Computed values

Task: estimate the DFT-HSE06 result for a (11$\bar{2}$0) slab of BaNi$_{3}$ in No. 194 (film 10.2 angstroms in thickness).
Answer: calculated bandgap energy 0.00 eV

Task: estimate the DFT-HSE06 result for a (100) slab of Nb$_{2}$NiGe$_{2}$ in No. 12 (film 12.8 angstroms in thickness).
Answer: calculated bandgap energy 0.00 eV

Q: What does DFT-HSE06 give for InGeGaTe$_{3}$ in No. 156?
A: The calculated bandgap energy is 0.00 eV.

Q: What does HISS+SOC give for a (110) slab of CaMgLaAg in No. 99 (film 5.3 angstroms in thickness)?
A: The calculated bandgap energy is 0.00 eV.

Q: What does DFT-HSE06 give for a (110) slab of half-Heusler ZrPdGe (film 8.6 angstroms in thickness)?
A: The calculated bandgap energy is 0.40 eV.

Task: estimate the SOGGA result for a (11$\bar{2}$0) slab of AgAl$_{7}$ in No. 166 (film 4.3 angstroms in thickness).
Answer: calculated bandgap energy 0.00 eV

Task: estimate the GAM result for a (110) slab of PdNi$_{2}$Zn$_{3}$ in No. 123 (film 7.8 angstroms in thickness).
Answer: calculated bandgap energy 0.00 eV

Q: What does DFT-HSE06 give for SrLa5In6 in Immm?
A: The calculated bandgap energy is 0.00 eV.

Q: What does DFT-HSE06 give for Ba$_{2}$Ta$_{15}$O$_{32}$ in No. 148?
A: The calculated bandgap energy is 0.00 eV.

Task: estimate the DFT-PBEsol result for Hf2Ta2C3 in R3m.
Answer: calculated bandgap energy 0.00 eV

Q: What does DFT-HSE06 give for SnCd2HgS4 in I-4?
A: The calculated bandgap energy is 1.57 eV.

Q: What does TASK give for an isolated sheet of InSb$_{5}$Se$_{4}$Te$_{5}$ in No. 8 (1 monolayer)?
A: The calculated bandgap energy is 0.95 eV.